DFT results

Q: What does HSE06 ΔSCF on r2SCAN geometries give for a Ga atom (neighbours O at 1.82, 1.84, 1.88, 2.01 and 2.28 Å; nearest metal Zn at 2.87 Å) in a-InGaZnO$_{4}$ (quenched structure 2, no defects) (remark: not checked against measurements; a learned potential made the glass)?
A: The core-level Ga 2p binding-energy shift (relative to its element's mean in the defect-free film) is 0.08 eV.